Calculations on tetragonal La$_2$Li$_3$AlSn$_4$ (#115) with PET-OMAD-S (machine-learned potential) yield an elastic constant C44 of 29.88 GPa, a Poisson's ratio (Hill average) of 0.261, a longitudinal speed of sound in a polycrystal of 3.877 km/s, a transverse speed of sound in a polycrystal of 2.204 km/s and an elastic Debye temperature of 258.2 K.
Calculations on ZrNbSi2As2 (P4mm) with PET-OMAD-S (machine-learned potential) yield an elastic constant C44 of 74.83 GPa, a Poisson's ratio (Hill average) of 0.240, a longitudinal speed of sound in a polycrystal of 6.234 km/s, a transverse speed of sound in a polycrystal of 3.644 km/s and an elastic Debye temperature of 470.5 K.
With PET-OMat-S+D3(BJ) (machine-learned potential), we obtain for trigonal YCuTe$_2$ (#164) an elastic constant C44 of 32.07 GPa, a Poisson's ratio (Hill average) of 0.299, a longitudinal speed of sound in a polycrystal of 3.860 km/s, a transverse speed of sound in a polycrystal of 2.067 km/s and an elastic Debye temperature of 235.9 K.
Calculations on Pb4CdS4Se (R3m) with MACE-MPA-0 (machine-learned potential) yield an elastic constant C44 of 25.26 GPa, a Poisson's ratio (Hill average) of 0.322, a longitudinal speed of sound in a polycrystal of 3.195 km/s, a transverse speed of sound in a polycrystal of 1.638 km/s and an elastic Debye temperature of 183.4 K.
With MACE-MPA-0 (machine-learned potential), we obtain for rhombohedral Sc$_3$In$_3$SnSe$_8$ (#166) an elastic constant C44 of 15.51 GPa, a Poisson's ratio (Hill average) of 0.251, a longitudinal speed of sound in a polycrystal of 3.402 km/s, a transverse speed of sound in a polycrystal of 1.960 km/s and an elastic Debye temperature of 214.0 K.
Calculations on cubic Y$_3$Tl (#221) with DFT-PBEsol yield an elastic constant C44 of 30.98 GPa, a Poisson's ratio (Hill average) of 0.277, a longitudinal speed of sound in a polycrystal of 3.522 km/s, a transverse speed of sound in a polycrystal of 1.957 km/s and an elastic Debye temperature of 215.3 K.
With SevenNet-l3i5 (machine-learned potential), we obtain for tetragonal MgRh$_5$P (#123) an elastic constant C44 of 51.84 GPa, a Poisson's ratio (Hill average) of 0.359, a longitudinal speed of sound in a polycrystal of 5.486 km/s, a transverse speed of sound in a polycrystal of 2.571 km/s and an elastic Debye temperature of 351.3 K.
Calculations on MgLaAgGa2 (I-4m2) with PET-MAD-S 1.6 (machine-learned potential) yield an elastic constant C44 of 40.32 GPa, a Poisson's ratio (Hill average) of 0.319, a longitudinal speed of sound in a polycrystal of 4.060 km/s, a transverse speed of sound in a polycrystal of 2.095 km/s and an elastic Debye temperature of 251.1 K.
Calculations on LaCu2Ga2 (P4/nmm) with MACE-MPA-0 (machine-learned potential) yield an elastic constant C44 of 35.29 GPa, a Poisson's ratio (Hill average) of 0.319, a longitudinal speed of sound in a polycrystal of 3.926 km/s, a transverse speed of sound in a polycrystal of 2.023 km/s and an elastic Debye temperature of 253.8 K.
Calculations on Ti2Ni4CdGa (P4/mmm) with PET-OMat-S (machine-learned potential) yield an elastic constant C44 of 51.37 GPa, a Poisson's ratio (Hill average) of 0.381, a longitudinal speed of sound in a polycrystal of 4.943 km/s, a transverse speed of sound in a polycrystal of 2.164 km/s and an elastic Debye temperature of 304.7 K.
Calculations on tetragonal Mg$_3$CoAu$_2$ (#123) with PET-OMat-S (machine-learned potential) yield an elastic constant C44 of 54.82 GPa, a Poisson's ratio (Hill average) of 0.333, a longitudinal speed of sound in a polycrystal of 3.779 km/s, a transverse speed of sound in a polycrystal of 1.892 km/s and an elastic Debye temperature of 247.7 K.
Calculations on tetragonal MnFe$_2$Pt$_2$Co (#123) with PET-OMat-S (machine-learned potential) yield an elastic constant C44 of 90.55 GPa, a Poisson's ratio (Hill average) of 0.332, a longitudinal speed of sound in a polycrystal of 4.639 km/s, a transverse speed of sound in a polycrystal of 2.327 km/s and an elastic Debye temperature of 326.6 K.
Calculations on TaTi2Si2C5 (P3m1) with MACE-MPA-0 (machine-learned potential) yield an elastic constant C44 of 48.87 GPa, a Poisson's ratio (Hill average) of 0.332, a longitudinal speed of sound in a polycrystal of 6.723 km/s, a transverse speed of sound in a polycrystal of 3.371 km/s and an elastic Debye temperature of 488.4 K.
With MACE-MPA-0 (machine-learned potential), we obtain for trigonal trizinc diantimonide (#164) an elastic constant C44 of 14.38 GPa, a Poisson's ratio (Hill average) of 0.350, a longitudinal speed of sound in a polycrystal of 3.239 km/s, a transverse speed of sound in a polycrystal of 1.556 km/s and an elastic Debye temperature of 183.4 K.
Calculations on tetragonal Co$_2$CuAl (#123) with EAM (force field) yield an elastic constant C44 of 57.21 GPa, a Poisson's ratio (Hill average) of 0.322, a longitudinal speed of sound in a polycrystal of 4.434 km/s, a transverse speed of sound in a polycrystal of 2.274 km/s and an elastic Debye temperature of 326.1 K.
Calculations on ZrVFe3Co (R3m) with PET-OMat-S (machine-learned potential) yield an elastic constant C44 of 47.17 GPa, a highest zone-centre vibration of the computed cell of 354.3 cm⁻¹, a Poisson's ratio (Hill average) of 0.324, a longitudinal speed of sound in a polycrystal of 5.385 km/s, a transverse speed of sound in a polycrystal of 2.748 km/s and an elastic Debye temperature of 386.8 K.
Calculations on Sr4Hg5La (P4/mmm) with MACE-MPA-0 (machine-learned potential) yield an elastic constant C44 of 19.84 GPa, a Poisson's ratio (Hill average) of 0.260, a longitudinal speed of sound in a polycrystal of 2.651 km/s, a transverse speed of sound in a polycrystal of 1.511 km/s and an elastic Debye temperature of 157.2 K.
Calculations on FePtPdNi (I-4m2) with EAM (force field) yield an elastic constant C44 of 93.03 GPa, a Poisson's ratio (Hill average) of 0.382, a longitudinal speed of sound in a polycrystal of 4.420 km/s, a transverse speed of sound in a polycrystal of 1.931 km/s and an elastic Debye temperature of 277.2 K.
Calculations on MnFeAu4Zn2 (P4/mmm) with PET-OMat-S (machine-learned potential) yield an elastic constant C44 of 57.53 GPa, a Poisson's ratio (Hill average) of 0.419, a longitudinal speed of sound in a polycrystal of 3.307 km/s, a transverse speed of sound in a polycrystal of 1.234 km/s and an elastic Debye temperature of 165.5 K.
Calculations on ScIrCoB2 (I-4m2) with MACE-MPA-0 (machine-learned potential) yield an elastic constant C44 of 109.0 GPa, a Poisson's ratio (Hill average) of 0.255, a longitudinal speed of sound in a polycrystal of 5.940 km/s, a transverse speed of sound in a polycrystal of 3.404 km/s and an elastic Debye temperature of 503.6 K.
With PET-OMat-S (machine-learned potential), we obtain for tetragonal ZrScTi$_2$Ni$_8$Zn$_4$ (#139) an elastic constant C44 of 71.91 GPa and a Poisson's ratio (Hill average) of 0.379.
Calculations on tetragonal YLu$_2$Ag$_3$ (#123) with SevenNet-l3i5 (machine-learned potential) yield an elastic constant C44 of 30.38 GPa, a Poisson's ratio (Hill average) of 0.352, a longitudinal speed of sound in a polycrystal of 3.343 km/s, a transverse speed of sound in a polycrystal of 1.597 km/s and an elastic Debye temperature of 187.4 K.
Calculations on trigonal SnZrVS$_6$ (#156) with PET-OMat-S+D3(BJ) (machine-learned potential) yield an elastic constant C44 of 13.34 GPa and a Poisson's ratio (Hill average) of 0.242.
Calculations on trigonal Ba$_3$SrZn$_3$Cl$_{14}$ (#157) with SevenNet-l3i5 (machine-learned potential) yield an elastic constant C44 of 16.38 GPa, a Poisson's ratio (Hill average) of 0.342, a longitudinal speed of sound in a polycrystal of 3.573 km/s, a transverse speed of sound in a polycrystal of 1.752 km/s and an elastic Debye temperature of 196.2 K.
With EAM (force field), we obtain for hexagonal Ni$_7$Au$_2$ (#189) an elastic constant C44 of 6.87 GPa, a Poisson's ratio (Hill average) of 0.421, a longitudinal speed of sound in a polycrystal of 3.732 km/s, a transverse speed of sound in a polycrystal of 1.378 km/s and an elastic Debye temperature of 200.3 K.
Calculations on hexagonal Zr$_3$Pt$_3$Ge$_2$Si (#189) with DFT-PBEsol yield an elastic constant C44 of 100.3 GPa, a Poisson's ratio (Hill average) of 0.310, a longitudinal speed of sound in a polycrystal of 5.117 km/s, a transverse speed of sound in a polycrystal of 2.687 km/s and an elastic Debye temperature of 351.0 K.
Calculations on LaCo2GeSb (P4/nmm) with PET-OMat-S (machine-learned potential) yield an elastic constant C44 of 50.66 GPa, a Poisson's ratio (Hill average) of 0.323, a longitudinal speed of sound in a polycrystal of 4.471 km/s, a transverse speed of sound in a polycrystal of 2.288 km/s and an elastic Debye temperature of 287.9 K.
With DFT-HSE06, we obtain for tetragonal VPd$_6$In (#123) (remark: doubtful) an elastic constant C44 of 81.42 GPa, a Poisson's ratio (Hill average) of 0.351, a longitudinal speed of sound in a polycrystal of 4.550 km/s, a transverse speed of sound in a polycrystal of 2.179 km/s and an elastic Debye temperature of 293.2 K.
With DFT-PBEsol, we obtain for trigonal ordered InP$_{0.5}$As$_{0.5}$ (#156) an elastic constant C44 of 23.38 GPa, a Poisson's ratio (Hill average) of 0.297, a Vickers hardness (empirical estimate) of 4.277 GPa, a longitudinal speed of sound in a polycrystal of 4.338 km/s, a transverse speed of sound in a polycrystal of 2.333 km/s and an elastic Debye temperature of 259.2 K.
Calculations on tetragonal Ru$_6$CoNi$_3$ (#99) with SevenNet-l3i5 (machine-learned potential) yield an elastic constant C44 of 113.7 GPa, a Poisson's ratio (Hill average) of 0.343, a longitudinal speed of sound in a polycrystal of 5.630 km/s, a transverse speed of sound in a polycrystal of 2.754 km/s and an elastic Debye temperature of 393.1 K.
Calculations on rhombohedral BaNbP$_2$ (#166) with PET-MAD-S 1.6 (machine-learned potential) yield an elastic constant C44 of 73.69 GPa, a Poisson's ratio (Hill average) of 0.236, a longitudinal speed of sound in a polycrystal of 5.472 km/s, a transverse speed of sound in a polycrystal of 3.218 km/s and an elastic Debye temperature of 375.7 K.
With DFT-r2SCAN, we obtain for tetragonal Mn$_5$C$_3$ (#140) (in the Mn$_5$B$_3$ lattice) (remark: doubtful: a control may not isolate what it is meant to, or may not be quite as described) an elastic constant C44 of 83.34 GPa and a largest spin moment on one atom of 2.597 μB.